Calculated properties

- CoNi3Si8 in Pm-3m, No. 221, Al at the Si position (AlSi), 6.25% Al: PBE near-Fermi-level density of states (DOS, window half-width ≈ 0.4 eV) 0.183 states/eV per atom
- bcc iron, substitutional Hf impurity (HfFe), 12.5% Hf: LDA near-Fermi-level density of states (DOS, window half-width ≈ 0.4 eV) 0.866 states/eV per atom, spin polarization near the Fermi level 15.20 %, total spin magnetic moment of the cell 13.08 μ_B, largest local magnetic moment (spin contribution) 2.183 μ_B
- TiNbCo2 in P4/mmm, No. 123: WC near-Fermi-level density of states (DOS, window half-width ≈ 0.4 eV) 1.124 states/eV per atom, spin polarization near the Fermi level 19.73 %, largest local magnetic moment (spin contribution) 1.106 μ_B
- ScCd3 in P6_3/mmc, No. 194: LDA near-Fermi-level density of states (DOS, window half-width ≈ 0.4 eV) 0.594 states/eV per atom
- PtSeTe in P3m1, No. 156, neutral Se-on-Pt antisite (SePt), 27-atom cell: vdW-DF-cx near-Fermi-level density of states (DOS, window half-width ≈ 0.4 eV) 0.326 states/eV per atom
- LaPt3Ga2 in P6/mmm, No. 191: MS2 near-Fermi-level density of states (DOS, window half-width ≈ 0.4 eV) 0.382 states/eV per atom
- IrCo2 in P-3m1, No. 164, neutral Co monovacancy (VCo), 27-atom cell: PBEsol (remark: not the ground state) near-Fermi-level density of states (DOS, window half-width ≈ 0.4 eV) 1.365 states/eV per atom, spin polarization near the Fermi level -26.46 %, total spin magnetic moment of the cell 28.84 μ_B, largest local magnetic moment (spin contribution) 1.704 μ_B
- Ag4AlGa3O4Se4 in R3m, No. 160: PBE+D3(BJ) near-Fermi-level density of states (DOS, window half-width ≈ 0.4 eV) 0.255 states/eV per atom
- 6R-CaSi2 in R-3m, neutral Si vacancy (site 2 of 2), 24-atom cell: r2SCAN near-Fermi-level density of states (DOS, window half-width ≈ 0.4 eV) 0.228 states/eV per atom
- CSi2 in Fddd, No. 70: PBEsol near-Fermi-level density of states (DOS, window half-width ≈ 0.4 eV) 0.220 states/eV per atom
- calcium diazenide in I4/mmm, No. 139: PBE near-Fermi-level density of states (DOS, window half-width ≈ 0.4 eV) 0.477 states/eV per atom
- TiMoAl4 in C2/m, No. 12: optB88-vdW near-Fermi-level density of states (DOS, window half-width ≈ 0.4 eV) 0.465 states/eV per atom